DFT results

Compound	Space group	System	Method	Remark	E_surf [J/m^2]
CrPd4Au4	I4/mmm, No. 139	(100) surface plane, thickness t = 8.4 Å	HSEsol	not the ground state; doubtful: it includes the strain energy of another functional's geometry	1.60
Au3Cu3Ga	P63/m, No. 176	(0001) surface plane, thickness t = 11.2 Å	PET-OMat-S (machine-learned potential)	-	0.87
MgTiIrPt	I-4m2	(100) surface, 10.3 Å film	WC	doubtful: it includes the strain energy of another functional's geometry	2.11
RhNiAl2	Fm-3m	(110) surface, 16.6 Å film	HSE03+SOC	doubtful: it includes the strain energy of another functional's geometry	1.63
RhPt2Al3	P4/mmm, No. 123	(110) surface plane, thickness t = 6.2 Å	DFT-r2SCAN	-	1.61
PdNiCu2	R-3m	(10-10) surface, 6.7 Å film	SevenNet-l3i5 (machine-learned potential)	-	1.52
HoAu2	I4/mmm, No. 139	(001) surface plane, thickness t = 9.0 Å	MACE-MPA-0 (machine-learned potential)	-	0.92
Mg3Au2Zn2	Cmmm, No. 65	(110) surface plane, thickness t = 11.9 Å	DFT-HSE06	doubtful: it includes the strain energy of another functional's geometry	1.05
PtIn5	I4/mcm, No. 140	(110) surface plane, thickness t = 10.5 Å	DFT-PBEsol	-	0.67
Ca3SnSe4	P4/mmm, No. 123	(110) surface plane, thickness t = 5.9 Å	DFT-r2SCAN	-	0.35
PdNiGe2	P21/m, No. 11	(010) surface plane, thickness t = 5.3 Å	MACE-MPA-0 (machine-learned potential)	-	1.15
ordered Sn0.5Si1.5GeC	Fmm2, No. 42	(110) surface plane, thickness t = 7.4 Å	MACE-MPA-0 (machine-learned potential)	-	1.21